antiparallel ZrSe2/GaSe heterobilayer with AbbA BaC stacking (ZrSe2 on top), stacking written from the bottom layer up, anion sites capitalized, lattice mismatch fully accommodated by strain by DFT-LDA (remark: not checked against measurements) => perpendicular distance between facing atomic planes of neighbouring layers 3.070 Å, dipole potential step (upper vacuum relative to lower vacuum) -60.4 mV, rigid-layer shear (C) mode frequency 10.6 cm^-1, interlayer breathing mode frequency in the rigid-layer approximation 29.6 cm^-1
a bilayer of WSSe (S-W-Se from the bottom) on MoSe2 in AbA BcB stacking, sites lettered from the bottom, anions in capitals, strained to a common lattice by r2SCAN+rVV10 (remark: not checked against measurements) => perpendicular distance between facing atomic planes of neighbouring layers 3.167 Å, dipole potential step (upper vacuum relative to lower vacuum) 609.5 mV, rigid-layer shear (C) mode frequency 16.6 cm^-1, interlayer breathing mode frequency in the rigid-layer approximation 27.7 cm^-1, interlayer charge transfer (electrons moved from the lower to the upper layer) 3.16 ×10¹² cm⁻²
bilayer of α-In2Se3-type Ga2Se3 (fourfold side down) in AbBcA BaAcB stacking, stacking sequence read from the bottom up, capital letters denote anions by DFT-LDA (remark: not checked against measurements; rough, as the gap is nearly or fully closed) => perpendicular distance between facing atomic planes of neighbouring layers 3.051 Å, dipole potential step (upper vacuum relative to lower vacuum) -2147.1 mV, rigid-layer shear (C) mode frequency 13.1 cm^-1, interlayer breathing mode frequency in the rigid-layer approximation 23.3 cm^-1
a parallel bilayer of BN in Ab Bc stacking, under a vertical pressure of 0.5 GPa, sites lettered from the bottom, anions in capitals by r2SCAN+rVV10 (remark: not checked against measurements) => perpendicular distance between facing atomic planes of neighbouring layers 3.247 Å, dipole potential step (upper vacuum relative to lower vacuum) 129.3 mV, rigid-layer shear (C) mode frequency 38.7 cm^-1, interlayer breathing mode frequency in the rigid-layer approximation 95.3 cm^-1, atom-averaged electrostatic potential of the upper layer minus that of the lower layer 126.1 mV, interlayer charge transfer (electrons moved from the lower to the upper layer) -3.41 ×10¹² cm⁻²
antiparallel bilayer of GaSe-type AlTe on InSe in AbbA BaaB stacking, stacking written from the bottom layer up, anion sites capitalized, lattice mismatch fully accommodated by strain by optB86b-vdW (remark: not checked against measurements; sensitive to the choice of valence shells) => perpendicular distance between facing atomic planes of neighbouring layers 3.277 Å
van der Waals stack of two oppositely oriented HfSe2 monolayers in the AbC AcB arrangement, +4% equibiaxial strain, bottom-up stacking notation, uppercase anions by r2SCAN+rVV10 (remark: not checked against measurements) => perpendicular distance between facing atomic planes of neighbouring layers 3.198 Å, dipole potential step (upper vacuum relative to lower vacuum) 30.8 mV, rigid-layer shear (C) mode frequency 11.8 cm^-1, interlayer breathing mode frequency in the rigid-layer approximation 25.8 cm^-1, atom-averaged electrostatic potential of the upper layer minus that of the lower layer 24.2 mV, interlayer charge transfer (electrons moved from the lower to the upper layer) -0.71 ×10¹² cm⁻²
van der Waals stack of two oppositely oriented SnS2 monolayers in the AbC AcB arrangement, -2% equibiaxial strain, bottom-up stacking notation, uppercase anions by rev-vdW-DF2 (remark: not checked against measurements; sensitive to the choice of valence shells) => perpendicular distance between facing atomic planes of neighbouring layers 2.981 Å
1L SnSe2 on 1L GaSe in parallel orientation with AbbA BcA registry, stacking written from the bottom layer up, anion sites capitalized, lattice mismatch fully accommodated by strain by rev-vdW-DF2 (remark: not checked against measurements; sensitive to the choice of valence shells) => perpendicular distance between facing atomic planes of neighbouring layers 3.137 Å
bilayer of α-In2Se3-type In2S3 (fourfold side up) on α-In2Se3-type In2S3 (fourfold side down) in AbBcA BcAaB stacking, stacking sequence read from the bottom up, capital letters denote anions by optB86b-vdW (remark: not checked against measurements; sensitive to the choice of valence shells) => perpendicular distance between facing atomic planes of neighbouring layers 2.856 Å
bilayer of WSSe (Se-W-S from the bottom) on WSSe (S-W-Se from the bottom) in AbA BaB stacking, stacking sequence read from the bottom up, capital letters denote anions by rev-vdW-DF2 (remark: not checked against measurements; sensitive to the choice of valence shells) => perpendicular distance between facing atomic planes of neighbouring layers 3.200 Å
1L SnS2 on 1L GaSe in parallel orientation with AbbA BcA registry, stacking written from the bottom layer up, anion sites capitalized, lattice mismatch fully accommodated by strain by DFT-LDA (remark: not checked against measurements) => perpendicular distance between facing atomic planes of neighbouring layers 2.927 Å, dipole potential step (upper vacuum relative to lower vacuum) -170.6 mV, rigid-layer shear (C) mode frequency 18.5 cm^-1, interlayer breathing mode frequency in the rigid-layer approximation 30.7 cm^-1
an antiparallel bilayer of PtSe2 in AbC AcB stacking, at +2% biaxial strain, sites lettered from the bottom, anions in capitals by rev-vdW-DF2 (remark: not checked against measurements; sensitive to the choice of valence shells) => perpendicular distance between facing atomic planes of neighbouring layers 2.739 Å
bilayer of GaSe-type In2SSe (Se-In-In-S from the bottom) on InSe in AbbA BaaB stacking, stacking written from the bottom layer up, anion sites capitalized, lattice mismatch fully accommodated by strain by DFT-LDA (remark: not checked against measurements) => perpendicular distance between facing atomic planes of neighbouring layers 2.958 Å, dipole potential step (upper vacuum relative to lower vacuum) -200.0 mV, rigid-layer shear (C) mode frequency 12.7 cm^-1, interlayer breathing mode frequency in the rigid-layer approximation 26.1 cm^-1
antiparallel bilayer of WSe2 in AbA CbC stacking, stacking sequence read from the bottom up, capital letters denote anions by r2SCAN+rVV10 => perpendicular distance between facing atomic planes of neighbouring layers 3.381 Å, rigid-layer shear (C) mode frequency 9.7 cm^-1, interlayer breathing mode frequency in the rigid-layer approximation 22.7 cm^-1
α-In2Se3/α-In2Se3 bilayer (top layer fourfold side down, bottom layer fourfold side up, stacking AcBbA BcCaB), 4 GPa pressure applied perpendicular to the layers, first letter is the lowest site, anion sites in capitals by rev-vdW-DF2 (remark: not checked against measurements; a layer's own planes slip at some shifts, so it may keep its form only by symmetry; sensitive to the choice of valence shells) => perpendicular distance between facing atomic planes of neighbouring layers 2.562 Å
bilayer of MoSSe (S-Mo-Se from the bottom) in AbA CbC stacking, stacking sequence read from the bottom up, capital letters denote anions by r2SCAN+rVV10 => perpendicular distance between facing atomic planes of neighbouring layers 3.254 Å, rigid-layer shear (C) mode frequency 14.0 cm^-1, interlayer breathing mode frequency in the rigid-layer approximation 29.6 cm^-1